First-principles data

When the initial uptake of bis(ethylcyclopentadienyl)ruthenium after the inhibitor 3-hexyne (100 Pa; a full layer wherever it stays) on bare Ru(0001) versus amorphous Al2O3 with 7.2 OH per nm² (precursor at 10 Pa) is calculated with transition-state theory on optB88-vdW//r²SCAN+rVV10 (no better than guessing on published processes) (remark: r2SCAN+rVV10 missed its lab check on sticking probabilities; first steps on ideal surfaces, not a film's selectivity; one patch of a glass that a learned potential made; the slab has a lower form; this approach missed its lab check on selectivity; uptake on Ru(0001) is rough), the log10[uptake rate on Ru(0001) / uptake rate on Al2O3] at 250 °C is -2.8 and the log10[uptake rate on Ru(0001) / uptake rate on Al2O3] at 350 °C is -2.2.